{"compound": "the reactant complex of the gas-phase protolysis Sn(CH3O)(CH3)3 + CH3OH → Sn(CH3O)2(CH3)2 + CH4", "system": "singlet", "method": "ωB97X-D3(BJ)", "entropy relative to the separated reactants at 298 K and 1 bar [J/(mol K)]": -146.2, "sum of Hirshfeld charges on the atoms of the first reactant [e]": 0.05}
{"compound": "the product complex of the gas-phase protolysis Rh(EtCp)(CO)2 + CH3OH → Rh(CH3O)(CO)2 + EtCpH", "system": "singlet; EtCpH: 1-ethylcyclopentadiene", "method": "ωB97X-D3(BJ)", "entropy relative to the separated reactants at 298 K and 1 bar [J/(mol K)]": -160.9, "sum of Hirshfeld charges on the atoms of the first reactant [e]": 0.28}
{"compound": "the reactant complex of the gas-phase ligand exchange NbH2F3 + AlH3 → NbH3F2 + AlH2F", "system": "singlet", "method": "ωB97X-D3(BJ)", "entropy relative to the separated reactants at 298 K and 1 bar [J/(mol K)]": -143.7, "additional inter-reactant Nb–Al bond distance [Å]": 2.87, "Nb–Al Mayer BO (additional inter-reactant bond)": 0.39, "additional inter-reactant H–Al bond distance [Å]": 1.73, "H–Al Mayer BO (additional inter-reactant bond)": 0.41, "sum of Hirshfeld charges on the atoms of the first reactant [e]": 0.00}
{"compound": "product complex for the gas-phase protonolysis reaction Mo(CH3O)2F4 + CH3OH → Mo(CH3O)3F3 + HF", "system": "S = 0", "method": "ωB97X-D3(BJ) (ωB97X-V for some structures)", "entropy relative to the separated reactants at 298 K and 1 bar [J/(mol K)]": -142.4}